With DD-PBE0, we obtain for substitutional N on the O site in amorphous In-Ga-O (In:Ga = 2:1) (at an O site originally bonded to Ga at 1.86 Å, Ga at 1.94 Å, In at 2.26 Å) (remark: a learned potential made the glass; not checked against measurements, and a related check on crystals missed; a single hole may be bound too weakly; one site in one model) an effective correlation energy U of -0.82 eV.
With B3LYP-D4/C-PCM, we obtain for the transition state in the aqueous oxidation of the Ge-Si bond of GeH3-SiH3 (a cluster model of SiGe) by peracetic acid (3 further explicit waters, etchant at 1 mol/L, one-step oxidation; at this point: Ge-O forms, Si-O forms, Ge-Si breaks, O-O breaks and H transfer) a Ge–Si_LG distance (LG: leaving group) of 2.490 Å, a magnitude of the imaginary vibrational frequency of 504 cm^-1, a forming Ge–O bond distance of 2.653 Å and an attack angle relative to the bond to the leaving group of 42 degrees.
With LAK with a full core hole on r2SCAN geometries, we obtain for an O atom (neighbours Ga at 1.86 Å (which has 4 O), Ga at 1.86 Å (4 O), Zn at 2.03 Å (4 O)) in a-InGaZnO$_{4}$ (low density, 4.75 g/cc) (defect-free, quenched sample 3, 1 eV broadening, energy scale calibrated to ZnO's measured peak) (remark: such values missed their lab check; a learned potential made the glass) an E$_{onset}$ (O K-edge, σ = 0.25 Mb) of 532.42 eV, a centre of gravity of the oxygen K-edge X-ray absorption spectrum over 528–548 eV of 538.38 eV and an oxygen K-shell absorption peak energy E$_{p}$ (only peak) of 535.1 eV.
With r2SCAN-D4//ωB97X-D3(BJ), we obtain for gaseous Co(O2CH) (name: (formato)cobalt) (remark: not checked against measurements) a first vertical ionization energy of 7.85 eV, an adiabatic ionisation energy of 7.63 eV, a vertical first electron affinity of 1.15 eV, an adiabatic electron affinity EA_ad (anion undergoes rearrangement) of 1.37 eV and a vertical detachment energy (VDE) of the structurally rearranged anion of 1.95 eV.